crystal; system; method; remark; result
RhCl(PF3)2 on CH3-precovered Rh(111) (6.4 CH3/nm²); slab area 1.57 × 10⁻¹⁴ cm² per cell; rev-vdW-DF2; -; "net adsorbate charge (Bader partitioning of the electron density) -0.47 e; change in work function due to adsorption 0.68 eV; harmonic ν_max of the adsorbate 829 1/cm"
TaH2Cp adsorbed on N-terminated ε-TaN(10-11); -; rev-vdW-DF2; -; "net adsorbate charge (Bader partitioning of the electron density) 0.31 e; adsorption-induced work function shift Δφ for a surface area of 1.12 nm² per adsorbate -0.47 eV; harmonic ν_max of the adsorbate 3166 1/cm"
N2O adsorbed on 4H-SiC(0001), with one H on each top Si atom; coverage 1.02 per nm², intact; r2SCAN+rVV10; at best metastable, as a reacted form is lower in r2SCAN+rVV10; "Bader net charge on the adsorbed molecule or its fragments -0.02 e; vacuum-level change caused by the adsorbate -0.01 eV"
SiClI on Si-terminated tetragonal WSi2(112); -; rev-vdW-DF2; -; "net adsorbate charge (Bader partitioning of the electron density) -0.11 e; adsorption-induced work function shift Δφ for a surface area of 1.24 nm² per adsorbate 0.24 eV; harmonic ν_max of the adsorbate 500 1/cm"
MoO2 adsorbed on Mo(110) precovered with 7.1 C per nm²; 1.12 nm² cell; rev-vdW-DF2; "the surface itself rearranges; the layer rearranges into a higher form than its reference, and a lower one may exist; the layer has a lower arrangement that the search missed; the search may have missed a lower arrangement of the layer; may include a further rebuilding of the surface"; "net adsorbate charge (Bader partitioning of the electron density) -0.64 e; change in work function due to adsorption 0.14 eV; harmonic ν_max of the adsorbate 615 1/cm"
3-hexyne adsorbed on amorphous SiO2 with 4.1 OH per nm²; coverage 0.69 × 10¹⁴ cm⁻², molecular state; r2SCAN+rVV10; "one small patch, and a learned potential made the glass; the surface is metastable, as it has a lower form"; "Bader net charge on the adsorbed molecule or its fragments 0.08 e; vacuum-level change caused by the adsorbate -0.22 eV"
NHNH adsorbed on Ru(0001) precovered with 11.8 O per nm²; 1.02 nm² cell; rev-vdW-DF2; -; "net adsorbate charge (Bader partitioning of the electron density) -0.37 e; change in work function due to adsorption -0.68 eV; harmonic ν_max of the adsorbate 3273 1/cm"
PH3/Cu(100), clean surface; coverage 0.99 × 10¹⁴ cm⁻², molecular state; r2SCAN+rVV10; -; "Bader net charge on the adsorbed molecule or its fragments 0.11 e; adsorbate-induced work function change -0.67 eV"
C2H5 on the Si-terminated C49-TiSi2(021) surface (a < c < b); -; rev-vdW-DF2; -; "net adsorbate charge (Bader partitioning of the electron density) -0.65 e; adsorption-induced work function shift Δφ for a surface area of 1.36 nm² per adsorbate -0.31 eV; harmonic ν_max of the adsorbate 3005 1/cm"
adsorbed SiCl4 on Si(111):OH with every surface Si site bearing one OH; coverage 0.87 × 10¹⁴ cm⁻², molecular state; r2SCAN+rVV10; an idealized termination; "Bader net charge on the adsorbed molecule or its fragments 0.02 e; vacuum-level change caused by the adsorbate -0.03 eV"
SiCl4* on m-HfO2(001) fluorinated with 7.6 bridging F per nm²; coverage 0.95 × 10¹⁴ cm⁻², molecular state; r2SCAN+rVV10; "one of several forms of this termination; the surface is metastable, as it has a lower form; at best metastable, as a reacted form is lower in r2SCAN+rVV10"; "Bader net charge on the adsorbed molecule or its fragments 0.04 e; vacuum-level change caused by the adsorbate -0.41 eV"
ZnEt2 adsorbed on hydroxylated β-Ga2O3(010), with 5.8 terminal OH and 5.8 bridging OH per nm²; coverage 0.73 per nm², intact; r2SCAN+rVV10; -; "Bader net charge on the adsorbed molecule or its fragments -0.02 e; vacuum-level change caused by the adsorbate 0.46 eV"